DFT results

monoclinic CrMoAu₁₀ in C2/m, no. 12
functional: GGA-PBEsol
remark: doubtful
average volume per atom: 16.7 Å³/atom

rhombohedral CdHg₃Se₃Te in R3m, no. 160
functional: Stillinger-Weber (force field)
Hill shear modulus: 19.70 GPa
Young's modulus (Voigt–Reuss–Hill average): 52.17 GPa
elastic stiffness c11: 77.88 GPa
elastic stiffness c12: 36.12 GPa
elastic stiffness c13: 33.80 GPa
elastic stiffness c33: 81.30 GPa

HfFeIrIn in F-43m, +1.2% biaxial strain in the (110) plane
functional: PET-MAD-S 1.6 (machine-learned potential)
E_strained − E_unstrained: 4.906 meV per atom
average in-plane stress (tensile positive): 4.046 GPa

BaAuSn in P63/mmc
functional: GGA-PBEsol
heat of formation: -0.69 eV atom⁻¹